First-principles data

monoclinic HfO₂ (P2₁/c), Cuᵢ center, net spin 1 μB at charge +2 and 0 μB at charge +1 by r²SCAN (remark: such values missed their lab check) -> relaxation energy in charge state +2, from the equilibrium geometry of charge state +1 1.71 eV, relaxation energy in charge state +1, from the equilibrium geometry of charge state +2 1.35 eV